Computed values

Formula  Symmetry  Case  Theory  Remark  Result
Au2In2SnSb  Pmm2  Ag substituting for In (site 1 of 4), 1 in 8  GGA-PBEsol  -  lattice constant a 4.634 Å; lattice parameter b 4.695 Å; lattice constant c 13.23 Å; average of the 10 shortest interatomic distances from the doping site 3.100 Å; per-atom volume change ΔV/V0 -1.441 %
ZrWS2Se2  P3m1  -  LDA  -  DOS near EF (about ±0.4 eV) 0.254 states/eV per atom
HfZr2TiO8  No. 82  neutral zirconium vacancy (4-fold site), 24-atom host supercell, chemical potentials taken from the elemental phases  LDA  doubtful: it includes the strain energy of another functional's geometry  formation energy E_f 17.4 eV
Cu2NCl(100) slab  No. 5  thickness t = 9.5 Å  revPBE  -  ionization energy 5.6 eV